Simulation summary

r2SCAN predicts that Bi₅Sb₃O₁₄ in #2 has a heat of formation of -1.37 eV/atom.

optB86b-vdW gives Bi₂In₂GaSbSe₉ in #8 (remark: doubtful: it includes the strain energy of another functional's geometry) a heat of formation of -0.40 eV/atom.

HSE06 predicts that the (110) surface of V4MoIr5 in P4/mmm (7.7 Å film) has a vacuum work function of 4.88 eV.

HSE06 gives Cd₂ZnSe₃(11-20) in #156 (8.4 Å thick film) a mean NN distance of 2.515 Å, a vertical distance between the film's topmost and bottommost nuclei of 6.961 Å and a shortest interatomic distance of 2.403 Å.